Computed values

crystal & space group & case & method & remark & result \\
\hline
W$_2$Nb$_2$CN$_3$ & P3m1 & substitutional titanium on the niobium site (TiNb) (site 1 of 4), 25% Ti substitution & HSE06 & - & electronic density of states near the Fermi level (within about 0.4 eV) 0.154 states/eV per atom \\
PtScO$_4$ & P-1 & - & PBEsol & - & electronic density of states near the Fermi level (within about 0.4 eV) 0.505 states/eV per atom \\
AgLaBaS$_3$ & P2$_1$/m & - & BLYP & - & calculated direct band gap 1.614 eV \\
ZnSnS$_2$ & Cm & two-dimensional (2D) nanosheet, number of layers: 1 & HSE06+D3 & doubtful & E$_{vac}$ − E$_{VBM}$ 6.4 eV \\
BaH$_5$O$_3$Br & P4/nmm & substitutional fluorine on the oxygen site (FO) (1-fold site), substitution level 1/12 & r2SCAN+D3(BJ)-ATM & - & energy of substitution 1.7 eV \\
Co$_3$Hf$_2$Ge & P6$_3$/mmc & - & MACE-MPA-0 (machine-learned potential) & - & average volume per atom 14 A^3/atom \\
Ag$_5$MgCa & I-4m2 & - & r2SCAN & doubtful & electronic density of states near the Fermi level (within about 0.2 eV) 0.375 states/eV per atom \\
Pt$_4$S$_4$Se$_3$Te & P3m1 & neutral sulfur-site vacancy (VS) (site 4 of 4), 36-site supercell, all Δμ = 0 relative to the elemental phases & r2SCAN & doubtful: it includes the strain energy of another functional's geometry & formation energy E$_f$ 1.8 eV \\